[r2SCAN (on a learned potential's structures, which DFT didn't relax again where its forces were small, with any size correction from that potential's own relaxations)] calcium carbonate (CaCO₃) (space group P-1, #2) (remark: here with no correction for the supercell's size): interstitial Cu migration barrier along the lowest-energy path = 0.376 eV
[r2SCAN meta-GGA] Cd₁₂CrHg₁₁O₂₄ (space group Cm, #8) (remark: the magnetic order is undecided): largest local moment = 2.45 Bohr magnetons, magnetisation μ0M = 0.06 T, lowest energy among non-FM spin configurations, referenced to FM = -1 meV per magnetic atom
[r2SCAN meta-GGA] ZrCoCu (space group Imma), (001) surface: E_surf = 2.05 J m-2
[r2SCAN meta-GGA] As₄MgSn₂Zn (space group I-4, #82): magnetization M = 0.00 μB per atom
[r2SCAN meta-GGA] LaNiGa (space group Pnma): mass per unit volume = 7.56 g/cm^3, decomposition energy ΔEd (compound minus competing phases) = 41 meV atom⁻¹, atomisation energy per atom = 4.38 eV/atom, total density of states (TDOS) at EF = 0.62 per eV per atom
[r2SCAN with spin-orbit coupling] CsYHgTe3 (space group Cmcm), temperature: 300, doping: 20: transport effective mass of electrons for n = 10²⁰ cm⁻³ at 300 K = 0.50 m_e, maximum n-type power factor at 300 K (τ = 10 fs) = 4.0 μW/(cm K²), n-type PF_max (best axis, 300 K, τ = 10 fs) = 10.2 μW/(cm K²), transport effective mass of holes for p = 10²⁰ cm⁻³ at 300 K = 0.53 m_e, maximum p-type power factor at 300 K (τ = 10 fs) = 4.0 μW/(cm K²), p-type PF_max (best axis, 300 K, τ = 10 fs) = 7.6 μW/(cm K²)
[r2SCAN meta-GGA] khibinskite (K₂O₇Si₂Zr): mass per unit volume = 3.32 g/cm^3, decomposition energy ΔEd (compound minus competing phases) = -15 meV atom⁻¹, atomisation energy per atom = 6.10 eV/atom; vs expt.: density 3.28 g/cm³ (monoclinic, single crystal, X-ray density, X-ray diffraction)
[r2SCAN+rVV10] LaPtSr (space group Pmmn, #59): formation enthalpy = -0.79 eV/atom
[r2SCAN meta-GGA] LiYI4 (space group P2/m): formation enthalpy = -1.55 eV/atom
[r2SCAN meta-GGA] Ba12Ru3VO28 (space group P1): mean atomic volume = 16.2 Å^3/atom
[r2SCAN+rVV10] Fe₂Se₃V (space group P2₁/m, #11): energy barrier for interlayer sliding = 2.90 meV/Å^2, interlayer sliding barrier (at the harder gap if there are two) = 2.90 meV/Å^2
[r2SCAN meta-GGA] CaZn (space group Cmcm, #63): mean atomic volume = 26.1 Å^3/atom
[HSE06 hybrid DFT] CdO₂Zn (space group I-42d, #122): theoretical bandgap energy = 1.45 eV
[r2SCAN meta-GGA] Nb2C (space group Pnma), dilute Ge solute: Ge solution enthalpy = 1.94 eV, ΔH_sol(Ge) at saturation = 3.47 eV, misfit volume of Ge = 13.4 Å³
[r2SCAN meta-GGA] GeIn₂Li₂Se₆ (space group Cc, #9): magnetization M = 0.00 μB per atom
[r2SCAN meta-GGA] ErGeMn(112) surface (space group Pnma, #62): E_surf = 1.33 J m-2